DFT results

1. CdAt2, atomically thin sheet: DFT-r2SCAN cell parameter a 4.393 Å, out-of-plane distance between the outermost atoms 3.576 Å
2. MgIrAgIn (space group F-43m): DFT-r2SCAN cell parameter a 6.481 Å, mass density 10.72 g/cc, average nearest-neighbor distance 2.806 Å, smallest interatomic separation 2.806 Å
3. NbMo2Pt intermetallic (space group No. 131), point defect Fe_Mo, 1 of 16 replaced: DFT-PBEsol cell parameter a 4.992 Å, lattice parameter c 5.019 Å, average distance from the dopant site to its 14 nearest neighbors 2.881 Å, per-atom volume change ΔV/V0 -0.752 %
4. monoclinic In2Ge2O7, point defect Si_Ge, x_Si = 16.7%: DFT-HSE06 cell parameter a 6.654 Å, unit-cell parameter b 8.813 Å, lattice parameter c 4.911 Å, average distance from the dopant site to its 4 nearest neighbors 1.636 Å, per-atom volume change ΔV/V0 -1.465 %